DFT results

r2SCAN+rVV10 shifted to the HSE06 gap run on BaPdTe (space group I4_1md, no. 109) finished: ordinary refractive index at 589 nm = 3.55, refractive index n in the crystallographic c direction at λ = 589 nm = 4.69
r2SCAN+U run on NiP4O12 (space group C2/c) finished: 3d orbital population per Ni atom (occupied states) = 8.0, occupied Ni 3d band centre relative to the VBM = -3.04 eV, 3p orbital population per P atom (occupied states) = 1.1, occupied P 3p band centre relative to the VBM = -5.98 eV, 2p orbital population per O atom (occupied states) = 4.9, occupied O 2p band centre relative to the VBM = -3.17 eV